rhombohedral ordered Cd0.5Zn0.5Te (R3m), -1% isotropic strain within the (0001) plane | DFT (PBEsol) (remark: without LO-TO splitting) | maximum zone-center phonon frequency (no LO-TO splitting) 179 1/cm
monoclinic Pb2UP2O10 (C2/m) | DFT (r2SCAN) (remark: doubtful) | hole conductivity effective mass (directional harmonic mean) 3.944 m_0
triclinic C4Br4S3 (P-1), +0.75% isotropic strain within the (010) plane | r2SCAN+D3(BJ) | electron band mass 1.53 m_0
NiCo2CuSn4 (C2/m) | DFT (PBEsol) | near-Fermi-level density of states (DOS, window half-width ≈ 0.2 eV) 0.618 states/eV per atom | shear modulus (VRH average) 51.82 GPa | VRH Young's modulus 136.6 GPa | ν_H 0.318 | aggregate compressional wave velocity V_P 4.704 km s⁻¹ | transverse sound velocity v_t of the polycrystalline aggregate 2.431 km s⁻¹
Ca4Cu3Zn (Pmm2) | SevenNet-0 (machine-learned potential) | B_0 33 GPa
In5Ga3Sb4As4 (R3m) | DFT (r2SCAN) | volume per atom 29.6 Å^3/atom
orthorhombic CuZnGa2 (Cmcm) | MS0 | near-Fermi-level density of states (DOS, window half-width ≈ 0.2 eV) 0.243 states/eV per atom
monoclinic RbLiTeBr4Cl2 (C2) | hybrid DFT (HSE06) | calculated E_g (direct) 3.452 eV
rhombohedral MgVBr6 (R-3), +3% isotropic strain within the (0001) plane | MACE-MPA-0 (machine-learned potential) | volume per atom 28.6 Å^3/atom
LaNi7O12 (Im-3) | BEEF-vdW | net magnetic moment μ 0.24 μB/atom
orthorhombic GeSi6C (Amm2), uniaxial strain ∥ [001]: -0.75% | DFT (r2SCAN) | d_max from Ge to its first coordination shell 2.368 Å | average transverse strain 0.203 %
monoclinic TiHfZrTaSe8 (Cm) | DFT-LDA | near-Fermi-level density of states (DOS, window half-width ≈ 0.4 eV) 0.380 states/eV per atom
trigonal Hf6PbAs2 (P3) | revTPSS | near-Fermi-level density of states (DOS, window half-width ≈ 0.4 eV) 0.520 states/eV per atom
Ca4RuO6 (R-3c), -2.4% uniaxial strain along [0001], other dimensions held | DFT (PBEsol) | net magnetic moment μ 0.18 μB/atom
tetragonal U2Nb (I4/mmm) | r2SCAN+SOC | near-Fermi-level density of states (DOS, window half-width ≈ 0.2 eV) 2.235 states/eV per atom | mean magnitude of the group velocity on the Fermi surface 2.011 10⁵ m/s
monoclinic In2Ga2N3As (Pm) | r2SCAN+D3(BJ) | volume per atom 17.7 Å^3/atom